Simulation summary

ZrNb2C3 (I4/mmm) by r²SCAN -> D_calc 7.34 g/cm3, E_coh per atom 7.64 eV/atom, total density of states (TDOS) at EF 0.321 per eV per atom
ThMgAsN (R-3m), temperature: 300 by HSE -> κph at 300 K along the most thermally conductive direction, from the BTE at the HSE06 level 8.38 W/mK, directionally averaged lattice thermal conductivity κL of the isotopically pure crystal at 300 K from the HSE06 phonon BTE 7.27 W/mK, 4ph share of the total scattering rate of heat-carrying phonons at 300 K (HSE06 phonon BTE) 5.0 %, Λ50 at 300 K (phonon BTE, HSE06) 46.0 nm, lattice thermal conductivity κa at 300 K (Boltzmann transport, HSE06 hybrid functional) 8.38 W/mK, HSE06 phonon thermal conductivity in the b direction at 300 K from Boltzmann transport theory 8.38 W/mK
fergusonite YNbO4 (C2/c) by r²SCAN -> static dielectric constant ε0 19.6
Mo-Re-Os compound MoRe3Os4 (P-6m2) by r²SCAN -> D_calc 20.35 g/cm3, formation energy with respect to competing phases 41 meV atom⁻¹, E_coh per atom 7.64 eV/atom, total density of states (TDOS) at EF 0.66 per eV per atom
Cs3SrBiZrTe3 (P21/c) by HSE -> theoretical minimum direct energy gap 1.91 eV
Co-Ga compound CoGa2 (Fm-3m) by r²SCAN -> middle principal plasma frequency normalised by the highest 1, solar absorption efficiency of a flat surface 34 %, T_vis (daylight, 10 nm thick film) 31 %, plasmonic quality factor −ε1/ε2 at 555 nm 0.12, reflectivity R(λ = 555 nm) 49 %, reflectance contrast between polarisations at 555 nm 1 points
NaPb2ReO6 (sodium lead rhenium oxide) (Pa-3), (111) surface by r²SCAN (remark: perhaps lowered by a distortion) -> E_surf 0.35 J/m2
HfTa8Pt8AuGa9 (P31m) by r²SCAN -> net spin moment 0.00 Bohr magnetons per atom
Cu9Au5 (R-3m) by r²SCAN -> root mean square Fermi velocity 8.66 10⁵ m/s, plasma frequency for light polarized along a 6.99 eV, unscreened plasma frequency along b 6.99 eV, ħω_p,c 6.37 eV
Co-Be compound CoBe2 (P-62m), (11-20) surface by r²SCAN -> E_surf 2.17 J/m2
CdAlGe3Si3AsS (R3m) by r²SCAN -> D_calc 4.08 g/cm3, formation energy with respect to competing phases 29 meV atom⁻¹, E_coh per atom 3.87 eV/atom, total density of states (TDOS) at EF 0.05 per eV per atom
Ga2AlAs3 (gallium aluminum arsenide) (P3m1) by HSEsol (remark: without LO-TO splitting) -> top zone-centre optical mode 378 cm^-1
NiPt3P8 (nickel platinum phosphide) (R-3) by r²SCAN -> volume 15.2 Å3/atom
Sr2CrVO6 (strontium chromium vanadium oxide) (Fm-3m) by HSE06, on the structure from r2SCAN+U, of the electrons alone, at long wavelengths -> birefringence magnitude 0.000, index of refraction (n) 2.479
Ag3BiO3 (silver bismuth oxide) (R3c), (10-14) surface by r2SCAN+rVV10 -> E_surf 0.79 J/m2
ZnGa2SnN4 (P-42m) by DD-r2SCANH with spin-orbit coupling -> offset of the lowest direct gap above the band gap computed with DD-r²SCANH 0.00 eV